SnIn₂ZnN₄ (No. 25) / DFT (PBEsol) / formation energy 0.03 eV per atom
YAgCa₂ (No. 99) / WC / calculated E_gap 0.00 eV
CoYK₂O₄ (No. 6) / HSE06 hybrid DFT / maximum zone-centre vibrational frequency of the computational cell 631.2 1/cm / largest on-site spin moment 1.831 μ_B
Pt₂TiS₃Se₃ (No. 156) / rVV10 (remark: without LO-TO splitting) / highest Γ-point phonon frequency 308 1/cm
Sr3Al2As3P (C2) / DFT-LDA / mh* (harmonic average over directions) 0.284 m₀
Sc₄N₃ (No. 221) / DFT (PBEsol) / volume 12.7 Å³/atom
InAlSe3 (C2/m), at 6 GPa / SevenNet-l3i5+D3(BJ) (machine-learned potential) (remark: doubtful: it relaxed to a cell whose proportions differ from the given one's by over 8%; without LO-TO splitting) / highest Γ-point phonon frequency 421 1/cm
Zn₃Cd₂Te₅ (No. 119), on the lattice of Mg2Zn3Te5 / B3PW91 / calculated E_gap 2.16 eV [experiment: Cd0.4Zn0.6Te (alloy, zinc blende, F-43m): optical gap = 1.7 eV (film, direct; thermally evaporated, annealed at 400 C in Ar, UV-VIS-NIR spectroscopy)]
Sc₅LaO₉ (No. 8), -1.6% uniaxial strain along [010] / CAM-B3LYP+SOC / calculated minimum vertical band gap 8.130 eV
HfTaPtSe6 (P3m1) / DFT (PBEsol) / density of states within about 0.2 eV of the Fermi energy 0.291 states/eV per atom
Pb2Sn2Se2TeS (Cm), +1.6% uniaxial strain along [010], other dimensions held / DFT (PBEsol) (remark: doubtful: the gap is so narrow that the bands may be crossed or inverted) / calculated minimum vertical band gap 0.090 eV
Zn4SSe3 (Cm), -0.5% biaxial strain in the (001) plane / r2SCAN meta-GGA / cell parameter a 13.06 Å / cell length b 3.937 Å / c 6.880 Å / density ρ 5.053 g/cm3 / average nearest-neighbor distance 2.389 Å / minimum first-shell coordination distance d_min of S 2.333 Å
Rb₅CsCl₂Br₄ (No. 12) / DFT-LDA (remark: doubtful: it includes the strain energy of another functional's geometry) / formation energy -2.00 eV per atom
beryllium selenide (No. 136) / PET-OMat-S (machine-learned potential) / volume 18.2 Å³/atom
SnSi₇ (No. 115), -1% biaxial strain in the (001) plane / GFN1-xTB (tight binding) / volume 22.8 Å³/atom
chlorine monofluoride (No. 14), at 3 GPa / rVV10 / volume 15.9 Å³/atom
InRh₃Mg₃ (No. 166) / DFT (PBEsol) / ρ(300 K) 9.8 μΩ cm
Ni₂AlCu₃O₆ (No. 12) / DFT (PBEsol) (remark: doubtful: it relaxed to a cell whose proportions differ from the given one's by over 8%) / bulk modulus K 180 GPa
Ga4N3As (Pmm2) / HSE06 hybrid DFT / calculated E_gap 0.00 eV
Ge2SSe3 (Cm), -2.4% biaxial strain in the (001) plane / rVV10 / lowest Γ-point phonon frequency excluding acoustic modes (imaginary reported as negative) 61.55 1/cm
Ga₂CuRu (No. 123) / r2SCAN meta-GGA / formation energy -0.20 eV per atom
V₄Mg₂CN (No. 164) / HSE12s / volume 12.6 Å³/atom
AgKO₂ (No. 15) / SevenNet-l3i5+D3(BJ) (machine-learned potential) / volume 19.6 Å³/atom
Ir₆RuTi (No. 123) / OFR2 / density of states within about 0.2 eV of the Fermi energy 0.830 states/eV per atom